Computed values

Q: What does HISS give for Tc replacing Hf in m-HfO2 (spin magnetic moments of 0 and 1 μB in charge states -3 and -4, respectively, metastable in charge state -3) (remark: one charge is never the lowest (negative U); a lower electronic state was found)?
A: The mass-weighted displacement ΔQ between charge states -3 and -4 is 2.95 amu^½ Å and the maximum displacement of any atom between the q = -3 and q = -4 geometries is 0.17 Å.

Task: estimate the HISS result for interstitial Ir in alpha-Al2O3 (R-3c) (net spin 0 μB at charge +3 and 1 μB at charge +2, in a metastable form at charge +3) (remark: the same atoms are lower as another defect).
Answer: mass-weighted displacement ΔQ between charge states +3 and +2 1.83 amu^½ Å and maximum displacement of any atom between the q = +3 and q = +2 geometries 0.22 Å

Q: What does HSE06 hybrid DFT give for Nb on Si's site in beta-Si3N4 (P63/m) (net spin 1 μB at charge -2 and 0 μB at charge -3) (remark: one charge is never the lowest (negative U))?
A: The mass-weighted displacement ΔQ between charge states -2 and -3 is 5.72 amu^½ Å and the maximum displacement of any atom between the q = -2 and q = -3 geometries is 0.76 Å.

Q: What does HISS give for the point defect V_Si in alpha-quartz SiO2 (net spin moment: 1 μB for charge -3, 0 μB for charge -4, metastable defect configuration for charge -3) (remark: an unsure charge correction)?
A: The mass-weighted displacement ΔQ between charge states -3 and -4 is 2.10 amu^½ Å and the maximum displacement of any atom between the q = -3 and q = -4 geometries is 0.20 Å.

Q: What does HISS give for Rh on Ga's site in wurtzite GaN (P63mc) (net spin 1 μB at charge +1 and 2 μB at charge 0)?
A: The mass-weighted displacement ΔQ between charge states +1 and 0 is 1.31 amu^½ Å and the maximum displacement of any atom between the q = +1 and q = 0 geometries is 0.14 Å.

Q: What does HSE06 hybrid DFT give for Cr on Si's site in 4H-SiC (P63mc) (on the quasi-cubic site of Si, net spin 3 μB at charge -1 and 4 μB at charge -2)?
A: The mass-weighted displacement ΔQ between charge states -1 and -2 is 0.64 amu^½ Å and the maximum displacement of any atom between the q = -1 and q = -2 geometries is 0.08 Å.

Task: estimate the HSE06 hybrid DFT result for interstitial Zn in diamond cubic Si (Fd-3m) (net spin 0 μB at charge +2 and 1 μB at charge +1).
Answer: mass-weighted displacement ΔQ between charge states +2 and +1 0.29 amu^½ Å and maximum displacement of any atom between the q = +2 and q = +1 geometries 0.01 Å

Task: estimate the HISS result for the point defect Mg_Ga in β-Ga2O3 (C2/m) (Ga site with 6 O ligands, mean bond length 2.00 Å, net spin moment 1 μB when the charge is 0 and 0 μB when it is -1) (remark: this level is far from its measurements).
Answer: mass-weighted displacement ΔQ between charge states 0 and -1 2.86 amu^½ Å and maximum displacement of any atom between the q = 0 and q = -1 geometries 0.22 Å

Task: estimate the r2SCAN meta-GGA result for a vacancy of Ga in InGaZnO4 (P2/m) (with its cations ordered, net spin 1 μB at charge 0 and 0 μB at charge -1) (remark: one charge is never the lowest (negative U); the same atoms are lower as another defect; the spin is unsure).
Answer: mass-weighted displacement ΔQ between charge states 0 and -1 4.83 amu^½ Å and maximum displacement of any atom between the q = 0 and q = -1 geometries 0.40 Å

Q: What does HISS give for the point defect Cd_Al in Al1 N1 (total magnetic moment 2 μB for q = +1 and 1 μB for q = 0)?
A: The mass-weighted displacement ΔQ between charge states +1 and 0 is 1.34 amu^½ Å and the maximum displacement of any atom between the q = +1 and q = 0 geometries is 0.10 Å.

Task: estimate the HISS result for the point defect V_N in sinoite (Si2N2O) (total magnetic moment 0 μB for q = +3 and 1 μB for q = +2) (remark: the same atoms are lower as another defect; one charge is never the lowest (negative U)).
Answer: mass-weighted displacement ΔQ between charge states +3 and +2 5.77 amu^½ Å and maximum displacement of any atom between the q = +3 and q = +2 geometries 0.81 Å

Q: What does HSE06 hybrid DFT give for the point defect Hg_C in cubic diamond (C) (total magnetic moment 2 μB for q = 0 and 1 μB for q = -1) (remark: the spin is unsure)?
A: The mass-weighted displacement ΔQ between charge states 0 and -1 is 0.90 amu^½ Å and the maximum displacement of any atom between the q = 0 and q = -1 geometries is 0.05 Å.